{"formula": "Ag1 Cu1 Mn2 Sb2", "sg": "P-4m2", "case": "+1.5% biaxial strain in the (001) plane, other dimensions held", "xc": "DFT (PBE)", "density of electronic states g(E) within roughly 0.2 eV on either side of the Fermi level [states/eV per atom]": 0.471, "max. atomic spin moment m_s [μB]": 3.949}
{"formula": "Ge4 Pd3 Pt1", "sg": "Pm", "case": "-3% biaxial strain in the (001) plane, other dimensions held", "xc": "DFT (PBEsol)", "density of electronic states g(E) within roughly 0.2 eV on either side of the Fermi level [states/eV per atom]": 0.287, "strain energy per atom [meV/atom]": 33.03, "half-trace of the in-plane stress tensor (compression negative) [GPa]": -11.73}
{"formula": "C1 Hf1 N2 Nb2", "sg": "Imm2", "case": "-2.4% uniaxial strain along [010]", "xc": "DFT (PBEsol)", "density of electronic states g(E) within roughly 0.2 eV on either side of the Fermi level [states/eV per atom]": 0.286, "strain energy per atom [meV/atom]": 14.56, "stress along the uniaxial loading direction (positive for tension) [GPa]": -18.50}
{"formula": "Bi1 Mn1", "sg": "P6_3/mmc", "case": "+2.4% biaxial strain in the (0001) plane, other dimensions held", "xc": "r2SCAN meta-GGA", "density of electronic states g(E) within roughly 0.2 eV on either side of the Fermi level [states/eV per atom]": 0.390, "mean Fermi speed [10⁵ m/s]": 5.802, "spin polarisation in the vicinity of the Fermi level [%]": -2.45, "max. atomic spin moment m_s [μB]": 3.872, "experiment": "unstrained Bi1 Mn1 (NiAs type, P63/mmc): ordered moment = 3.95 μB (for Mn, neutron diffraction)"}